When MgGeZn₂O₄ in #46 is calculated with PBEsol, the hole mass (harmonic mean over directions) is 2.224 m_e.
We ran PBE+D3 on cubic K₃Sb (at 2 GPa) (remark: doubtful) and found that its hole mass (harmonic mean over directions) is 0.942 m_e.